Calculations on Bi2SnHg (Fm-3m, cubic) (3 GPa) with HLE17 (remark: doubtful) yield a DOS within ~0.2 eV of EF of 0.643 states/eV per atom and an average band velocity magnitude at EF of 8.190 10⁵ m/s.
With optB88-vdW, we obtain for Fe5ZrMn4 (P4/mmm, tetragonal) (6 GPa) a DOS within ~0.2 eV of EF of 1.475 states/eV per atom, a spin polarization around the Fermi energy of 35.88 % and a maximum local spin moment of 2.010 μB.
Calculations on MnHgH6 (C2/m, monoclinic) with LDA yield a DOS within ~0.2 eV of EF of 0.176 states/eV per atom, a spin polarization around the Fermi energy of -45.02 % and a maximum local spin moment of 2.840 μB.
With MGGAC, we obtain for Sc3CoCu2 (P4/mmm) (on the lattice of Sc3CoAu2) a DOS within ~0.2 eV of EF of 0.613 states/eV per atom, a spin polarization around the Fermi energy of 14.50 % and a maximum local spin moment of 1.435 μB.
With PBEsol, we obtain for SnGa3Co4 (P4/mmm, tetragonal) a DOS within ~0.2 eV of EF of 0.655 states/eV per atom.
Calculations on Ni3Cu3Mo2 (P-6m2, hexagonal) (+3.6% shear, axes [0001] and [11-20]) with mBEEF yield a DOS within ~0.2 eV of EF of 1.236 states/eV per atom.
With PBEsol+SOC, we obtain for TiHfP (P-62m, hexagonal) (+0.5% uniaxial deformation along [11-20]) a DOS within ~0.2 eV of EF of 0.905 states/eV per atom.
Calculations on TiNb2Mo3 (Cmmm) (+0.75% biaxial strain in the (010) plane) with r2SCAN yield a DOS within ~0.2 eV of EF of 1.041 states/eV per atom, an elastic strain energy of 0.757 meV atom⁻¹ and a mean in-plane normal stress in the tension-positive convention of 1.170 GPa.
Calculations on AlB2-type PuB2 (P6/mmm, hexagonal) (under uniaxial strain of +3% in the [0001] direction, other dimensions fixed) with PBEsol+SOC (remark: not the ground state) yield a DOS within ~0.2 eV of EF of 1.376 states/eV per atom, a maximum local spin moment of 3.276 μB and a magnitude of the largest atomic orbital magnetic moment of 1.768 μB.
With HSE06, we obtain for Pt2Mo-type Ni2V (+1.5% shear, axes [010] and [100]) a DOS within ~0.2 eV of EF of 0.601 states/eV per atom, an average band velocity magnitude at EF of 5.015 10⁵ m/s, an elastic strain energy of 0.987 meV atom⁻¹ and a τ_shear of 1.909 GPa.
With BEEF-vdW, we obtain for NiAl3Zr2 (R-3m, rhombohedral) a DOS within ~0.2 eV of EF of 1.016 states/eV per atom.
With PBEsol, we obtain for CrMo6Ti (Cmmm, orthorhombic) a DOS within ~0.2 eV of EF of 0.496 states/eV per atom, a modulus of rigidity (Hill average) of 111.4 GPa, a Hill-averaged Young's modulus of 292.0 GPa, a ν_VRH of 0.311, a polycrystalline longitudinal sound velocity of 6.541 km s⁻¹ and a transverse sound velocity vt of the polycrystalline aggregate of 3.427 km s⁻¹.
Calculations on CuGe2As3 (Imm2, orthorhombic) with HSE06 (remark: doubtful: the average over energy may be far from the value at the Fermi level itself, and can even change the other way) yield a DOS within ~0.2 eV of EF of 0.052 states/eV per atom.
With LDA, we obtain for Ag6CaGe2 (P4/mmm, tetragonal) (-2% isotropic strain within the (001) plane) a DOS within ~0.2 eV of EF of 0.325 states/eV per atom.
With LDA, we obtain for CaIrGa6 (P4/mmm) a DOS within ~0.2 eV of EF of 0.343 states/eV per atom.
Calculations on Lu3O (P63/mcm, hexagonal) (-0.8% isotropic strain within the (10-10) plane) with r2SCAN yield a DOS within ~0.2 eV of EF of 0.852 states/eV per atom, an elastic strain energy of 1.295 meV atom⁻¹ and a mean in-plane normal stress in the tension-positive convention of -1.204 GPa.